{"formula": "ordered In₀.₅Sc₀.₅N", "sg": "P3̄m1, #164", "case": "P3̄m1 ordering, 25% unlike pairs", "xc": "hybrid DFT (HSE06)", "calculated band gap [eV]": 1.65}
{"formula": "AgAuIn8", "sg": "C222", "xc": "DFT (PBEsol)", "volume [Å³/atom]": 24.3}
{"formula": "Al1 Hf3 N1", "sg": "Cmcm, #63", "xc": "DFT-LDA", "calculated band gap [eV]": 0.00}
{"formula": "Ba1 Hf2 O6 Sr1", "sg": "P4/mmm, #123", "xc": "hybrid DFT (HSE06)", "calculated band gap [eV]": 5.23}
{"formula": "C₄H₁₂Br₄FeAs", "sg": "F4̄3m, #216", "case": "external pressure of 3 GPa", "xc": "rVV10", "net magnetic moment [μB/atom]": 0.23}
{"formula": "Al1 Mg1 Te4 Tl1", "sg": "I4̄, #82", "xc": "PET-OMAD-S (machine-learned potential)", "volume [Å³/atom]": 33.0}
{"formula": "CsRbSnI6", "sg": "P42/mmc", "xc": "hybrid DFT (HSE06)", "calculated band gap [eV]": 0.64}
{"formula": "NiCuAl", "sg": "Imma", "case": "at 1.5 GPa", "xc": "DFT (PBEsol)", "calculated band gap [eV]": 0.00}
{"formula": "TiVMn4", "sg": "P-3m1", "xc": "DFT (r2SCAN)", "density of states within about 0.4 eV of the Fermi level [states/eV per atom]": 1.301}
{"formula": "Cl5 Ni1 Rb2", "sg": "I4mm, #107", "xc": "MACE-MPA-0 (machine-learned potential)", "formation energy [eV/atom]": -1.37}
{"formula": "C5H8BrIN2OSe", "sg": "P-1", "xc": "SevenNet-l3i5+D3(BJ) (machine-learned potential)", "bulk modulus [GPa]": 13}
{"formula": "As2 Sc4 Se3", "sg": "C2/m, #12", "case": "+1.5% axial strain in the [010] direction", "xc": "MACE-MPA-0+D3(BJ) (machine-learned potential)", "energy relative to the unstrained cell [meV/atom]": 1.313, "uniaxial stress, positive in tension [GPa]": 1.303}
{"formula": "NaLi2AcP2", "sg": "P-3m1", "case": "-1.6% uniaxial strain along [0001]", "xc": "PET-OMat-S (machine-learned potential)", "energy relative to the unstrained cell [meV/atom]": 1.340, "uniaxial stress, positive in tension [GPa]": -1.369}
{"formula": "Cr1 Rb1 Se2", "sg": "R3̄m, #166", "case": "90° spin spiral", "xc": "hybrid DFT (HSE06)", "largest spin moment on one atom [μB]": 3.101}
{"formula": "Ag2 Cd1 Si1 Te4", "sg": "Aem2, #39", "xc": "DFT (PBEsol)", "remark": "doubtful: it relaxed to a cell whose proportions differ from the given one's by over 8%", "formation energy [eV/atom]": -0.06}
{"formula": "Cd5Hg3S8", "sg": "P3m1", "case": "P3m1 order with 12% unlike pairs", "xc": "DFT (r2SCAN)", "formation energy [eV/atom]": -0.57}